First-principles data

[r2SCAN+rVV10] C10H10N4O2S2 (P-1): shortest C–S distance = 1.72 angstrom
[r2SCAN] BaSrCaWO6 (F-43m): shortest W–O distance = 1.92 angstrom, shortest Ca–O distance = 2.25 angstrom, shortest Ba–O distance = 2.95 angstrom, shortest Sr–O distance = 2.95 angstrom
[r2SCAN] LiTiNiAl (F-43m, No. 216): shortest Li–Al distance = 2.55 angstrom, shortest Li–Ti distance = 2.55 angstrom, shortest Ti–Ni distance = 2.55 angstrom
[r2SCAN+rVV10] SrAg2SnBr6 (R-3, No. 148): shortest Ag–Br distance = 2.85 angstrom, shortest Sn–Br distance = 2.96 angstrom, shortest Sr–Br distance = 3.04 angstrom
[r2SCAN] Ba3CeRe2N8 (P-3m1): shortest Re–N distance = 1.75 angstrom, shortest Ce–N distance = 2.34 angstrom, shortest Ba–N distance = 2.58 angstrom
[r2SCAN] Sc4MgZr (C2/m, No. 12): minimum Sc–Sc interatomic distance = 3.16 angstrom, shortest Sc–Mg distance = 3.21 angstrom, shortest Sc–Zr distance = 3.22 angstrom
[r2SCAN] TiMo3 (Immm): minimum Mo–Mo interatomic distance = 2.69 angstrom, shortest Ti–Mo distance = 2.71 angstrom
[r2SCAN] Ti6NbAl3 (P2_1/m, No. 11): shortest Ti–Nb distance = 2.68 angstrom, shortest Ti–Al distance = 2.75 angstrom, minimum Ti–Ti interatomic distance = 2.78 angstrom